Calculated properties

crystal & case & functional & remark & log₁₀ of the uptake selectivity ratio, oxidized W over SiO2, at 150 °C \\
\hline
a-WO3 (4.1 OH/nm², model of W native oxide) vs. a-SiO2 (4.1 OH/nm²) & initial uptake of tricarbonyl(trimethylenemethane)ruthenium with no inhibitor, precursor supplied at 10 Pa & transition-state theory on r2SCAN+rVV10 (no better than guessing on published processes) & this method missed its lab check on sticking probabilities; first steps on ideal surfaces, not a film's selectivity; one patch of a glass that a learned potential made; the reference surface relaxed to a lower form; the slab has a lower form; this approach missed its lab check on selectivity & 0.4 \\